DFT-PBEsol gives ordered CdTe0.25Se0.5S0.25 (P-42m, tetragonal) an electron effective mass of 0.05 m_e.
mBJ predicts that Al5B2P7 (Imm2, orthorhombic) ((001) biaxial strain, ε = +1.5%) has an electron effective mass of 0.41 m_e.
vdW-DF2 predicts that InN3ScY (P3m1, trigonal) (under +3% shear between [11-20] and [1-100]) has an electron effective mass of 0.50 m_e.
DFT-PBE predicts that Cl6Cs2InNa (Fm-3m, cubic) ((001) in-plane biaxial strain of +1.6%, no out-of-plane cell relaxation) has an electron effective mass of 0.44 m_e.
PBE+D3(BJ) gives W4S3Se5 (Cm) (-1.5% biaxial strain in the (100) plane) (remark: doubtful) an electron effective mass of 0.43 m_e.
GLLB-SC gives Al2As2InP (I-4m2, tetragonal) (at p = 0.5 GPa) (remark: doubtful) an electron effective mass of 0.16 m_e.
DFT-PBE predicts that wurtzite AlN (uniaxial [0001] strain of +1.6%) has an electron effective mass of 0.29 m_e.
DFT-PBE predicts that CdO2Sn (P4mm, tetragonal) has an electron effective mass of 0.37 m_e.
DFT-PBE gives MgCdPCl (Pmm2) an electron effective mass of 0.25 m_e.
DFT-PBE predicts that As4Mg3Y2 (P-43m, cubic) has an electron effective mass of 0.44 m_e.
GLLB-SC gives Mo2Se3Te (P3m1) an electron effective mass of 0.52 m_e.
PBE+D3(BJ) gives ordered In0.25Ga0.75Se (Cm, monoclinic) (uniaxial [100] strain of +2.25%) an electron effective mass of 0.11 m_e.
SCAN predicts that hexagonal BN has an electron effective mass of 0.53 m_e.
GLLB-SC gives a two-dimensional crystal of ordered W0.25Mo0.75S2 (uniaxially strained by +3% along a shortest lattice vector) an electron effective mass of 0.37 m_e.
DFT-PBEsol gives FH6NaO6Se (R3, rhombohedral) an electron effective mass of 0.85 m_e.
DFT (LDA) predicts that ordered Mg0.375Zn0.625O (Imm2, orthorhombic) ((010) biaxial strain, ε = -0.75%) has an electron effective mass of 0.23 m_e.
DFT-PBE gives AlLaO6ScY (R3, rhombohedral) ((10-10) biaxial strain, ε = +1.6%) (remark: doubtful) an electron effective mass of 4.13 m_e.
DFT-PBE gives ScSe2Tl (R-3m, rhombohedral) (remark: doubtful) an electron effective mass of 0.85 m_e.
DFT-PBE predicts that GeHfN4Sn2 (Cm, monoclinic) (uniaxial [100] strain of +2.25%) has an electron effective mass of 0.51 m_e.
DFT-PBEsol gives LaYSc2O6 (P-3m1) an electron effective mass of 0.93 m_e.
DFT-r2SCAN gives Al2GaIn2N8Y3 (Cm, monoclinic) (uniaxial [100] strain of +2.4%) an electron effective mass of 0.68 m_e.
DFT (LDA) predicts that Bi3O6Sc (R3, rhombohedral) has an electron effective mass of 0.86 m_e.
DFT-r2SCAN predicts that Al2O5Zr (Cmcm, orthorhombic) has an electron effective mass of 1.49 m_e.
DFT-PBE predicts that InN6Sc5 (Cmmm, orthorhombic) ((100) biaxial strain, ε = +2%) has an electron effective mass of 0.28 m_e.
WC gives Ba2Bi2O5 (P2_1/c, monoclinic) an electron effective mass of 0.67 m_e.
DFT-PBEsol gives La2O7Si2 (P2_1/m, monoclinic) an electron effective mass of 0.72 m_e.
r2SCAN+D3(BJ) predicts that β-ClNZr ((0001) biaxial strain, ε = -3%) has an electron effective mass of 0.74 m_e.
vdW-DF-cx predicts that AlAsClCu (R3m, rhombohedral) ((0001) biaxial strain, ε = -1.2%) has an electron effective mass of 0.21 m_e.
DFT-PBEsol predicts that HfIn8O16Si (P-1, triclinic) (at p = 6 GPa) has an electron effective mass of 0.23 m_e.
mBJ gives O7Sc3Ta (C222_1, orthorhombic) ((010) in-plane biaxial strain of +1.6%, no out-of-plane cell relaxation) an electron effective mass of 1.59 m_e.
DFT-PBEsol predicts that Cd2ZnSeTe2 (Imm2) (+2% biaxial strain in the (100) plane) (remark: doubtful: the gap is so narrow that the bands may be inverted) has an electron effective mass of 0.05 m_e.
DFT-PBEsol gives ordered Hf0.5Zr0.5Sn0.5Si0.5O4 (Pmmm, orthorhombic) an electron effective mass of 0.48 m_e.